1. CdSnAs2 [Ama2, #40], +1.5% (001) biaxial strain: PET-MAD-S 1.6 (machine-learned potential) E_strain 2.323 meV/atom, direction-averaged in-plane stress σip (positive for tension) 0.881 GPa
2. Ga4AlSb5 [Cm, #8], +1.6% (11-20) biaxial strain: PET-MAD-S 1.6 (machine-learned potential) E_strain 4.565 meV/atom, direction-averaged in-plane stress σip (positive for tension) 1.562 GPa
3. CdZn4O5 [I4/mmm], +2% biaxial strain in the (001) plane: MACE-MPA-0 (machine-learned potential) E_strain 4.183 meV/atom, direction-averaged in-plane stress σip (positive for tension) 2.898 GPa
4. anti-CdI2-type Ti2O, applied [0001]–[1-100] shear of +4.5%: PET-MAD-S 1.6 (machine-learned potential) E_strain 8.669 meV/atom, σ_shear 4.829 GPa
5. zinc-blende AlN, applied [110]–[001] shear of +1.5%: MEAM (force field) E_strain 0.717 meV/atom, σ_shear 1.474 GPa
6. Sn4Se3Te, ultrathin sheet, both in-plane lattice constants changed by +1.5%: PBEsol E_strain 3.961 meV/atom, average in-plane stress σ2D (+ tensile, − compressive) 0.885 N/m
7. NaBa2O6At [Fm-3m, #225], -3.6% [001] uniaxial strain: r²SCAN E_strain 9.790 meV/atom, applied uniaxial stress (σ > 0 for tension) -5.805 GPa
8. La2Pd3Au4 [Fmmm, #69], -2% (100) biaxial strain: PET-OMat-S (machine-learned potential) E_strain 11.08 meV/atom, direction-averaged in-plane stress σip (positive for tension) -4.496 GPa
9. KNp2Te6 [Immm, #71], +3% (001) biaxial strain: MACE-MPA-0 (machine-learned potential) E_strain 10.94 meV/atom, direction-averaged in-plane stress σip (positive for tension) 1.541 GPa
10. ZrPt7 [Fm-3m, #225], -1.5% [111] uniaxial strain: EAM (force field) E_strain 1.305 meV/atom, applied uniaxial stress (σ > 0 for tension) -1.802 GPa
11. CaZnSiGeN4 [I-4, #82], +2% (001) biaxial strain: PET-OMAD-S+D3(BJ) (machine-learned potential) E_strain 2.972 meV/atom, direction-averaged in-plane stress σip (positive for tension) 2.233 GPa
12. α-TeO2, [001] axis strained by +2%, remaining dimensions unchanged: SevenNet-0 (machine-learned potential) E_strain 0.937 meV/atom, applied uniaxial stress (σ > 0 for tension) 0.882 GPa